{"compound": "ordered FeSi0.25Ge0.75", "space_group": "Im-3m", "method": "DFT-r2SCAN", "bulk modulus [GPa]": 225}
{"compound": "TiAuTl", "space_group": "F-43m", "method": "DFT-PBEsol", "bulk modulus [GPa]": 113}
{"compound": "La3Pt2NiIn3", "space_group": "P-62m", "method": "PET-OMat-S (machine-learned potential)", "bulk modulus [GPa]": 79}
{"compound": "HfZr4Zn", "space_group": "P4/mmm", "method": "DFT-PBEsol", "bulk modulus [GPa]": 102}
{"compound": "MgHfNiZn", "space_group": "F-43m", "method": "PET-OMat-S (machine-learned potential)", "bulk modulus [GPa]": 105}
{"compound": "Pd3Ni7", "space_group": "C2/m", "method": "DFT-PBEsol", "bulk modulus [GPa]": 217}
{"compound": "PdAu3Sn6", "space_group": "P21/c", "method": "DFT-r2SCAN", "bulk modulus [GPa]": 66}
{"compound": "TaCrGe", "space_group": "P-62m", "method": "DFT-PBEsol", "bulk modulus [GPa]": 226}
{"compound": "InBSb2", "space_group": "P3m1", "method": "MACE-MPA-0 (machine-learned potential)", "bulk modulus [GPa]": 46}
{"compound": "LaLu5IrTe2", "space_group": "Amm2", "method": "MACE-MPA-0 (machine-learned potential)", "bulk modulus [GPa]": 66}
{"compound": "Pd6Ge2S", "space_group": "P-62m", "method": "PET-OMat-S (machine-learned potential)", "bulk modulus [GPa]": 140}
{"compound": "Ni7PdSe8", "space_group": "P-3m1", "method": "SevenNet-l3i5 (machine-learned potential)", "bulk modulus [GPa]": 134}